Computed values

With ωB97M-V//PBE0-D3(BJ), we obtain for the gas-phase reaction GaEt3 + NH3 → GaEt2(NH2) + C2H6 (remark: not checked against measurements) a reaction enthalpy at 298 K of -69.8 kJ/mol, a Gibbs energy of reaction at 298 K and 1 bar of -69 kJ/mol, a Gibbs energy of reaction at 500 K and 1 bar of -70 kJ/mol and a Gibbs energy of reaction at 700 K and 1 bar of -72 kJ/mol.

With CCSD(T)//PBE0-D3(BJ), we obtain for the gas-phase reaction RuCl3 + SiH4 → RuHCl2 + SiH3Cl (remark: not checked against measurements; the program warned about an electronic state) a reaction enthalpy at 298 K of -88.1 kJ/mol.

With ωB97M-V//PBE0-D3(BJ), we obtain for the gas-phase reaction cyclo[C(CH3)CH2CH2CHCHCH] → cyclo[C(CH2)CH2CHCHCHCH] + H2 (remark: not checked against measurements) a reaction enthalpy at 298 K of 122.2 kJ/mol.

Calculations on the gas-phase reaction GeEtCl3 → GeHCl3 + C2H4 with PBE0-D3(BJ) (remark: not checked against measurements) yield a reaction enthalpy at 298 K of 156.8 kJ/mol and a reaction entropy at 298 K and 1 bar of 146 J/(mol K).

With PW6B95-D3(BJ)//ωB97X-D3(BJ), we obtain for the bimolecular gas-phase exchange ZrF4 + SiH2Cl2 → ZrClF3 + SiH2ClF (remark: not checked against measurements) a reaction enthalpy at 298 K of -22.3 kJ/mol.

With PBE0-D3(BJ)//ωB97X-D3(BJ) (ωB97X-V for some structures), we obtain for the gas-phase oxidative addition Ru(PhEt) + HCl → RuH(PhEt)Cl (PhEt: ethylbenzene) (remark: the same calculation in ωB97M-V missed its lab check on transition metals' reaction enthalpies) a reaction enthalpy at 298 K of -233.6 kJ/mol.

Calculations on the gas-phase reaction CHCCHCO → CHCCH + CO with rev-vdW-DF2//PBE0-D3(BJ) (remark: not checked against measurements) yield a reaction enthalpy at 298 K of 243.2 kJ/mol.

With r2SCAN-D4//ωB97X-D3(BJ), we obtain for the gas-phase metathesis NbF5 + Al(N(CH3)2)3 → Nb(N(CH3)2)F4 + Al(N(CH3)2)2F (remark: not checked against measurements) a reaction enthalpy at 298 K of -59.3 kJ/mol.

With r2SCAN-D4//ωB97X-D3(BJ), we obtain for the gas-phase protolysis Ir(EtCp)(chd) + N2H4 → Ir(NH2NH)(chd) + EtCpH (EtCpH: 1-ethylcyclopentadiene, chd: 1,3-cyclohexadiene) (remark: the same calculation in ωB97M-V missed its lab check on transition metals' reaction enthalpies) a reaction enthalpy at 298 K of 138.0 kJ/mol.

With optB88-vdW//PBE0-D3(BJ), we obtain for the gas-phase reaction AlH(CH3)Cl → Al(CH2)Cl + H2 (remark: not checked against measurements) a reaction enthalpy at 298 K of 273.9 kJ/mol.

With CCSD(T)//PBE0-D3(BJ), we obtain for the gas-phase reaction Zn(OiPr)2 + NH3 → Zn(NH2)(OiPr) + iPrOH (remark: not checked against measurements) a reaction enthalpy at 298 K of 22.5 kJ/mol.

With r2SCAN-D4//ωB97X-D3(BJ), we obtain for WO2Cl2 + N2H4 → WO2(NH2NH)Cl + HCl (gas-phase protonolysis) (remark: the same calculation in ωB97M-V missed its lab check on transition metals' reaction enthalpies) a reaction enthalpy at 298 K of 9.6 kJ/mol.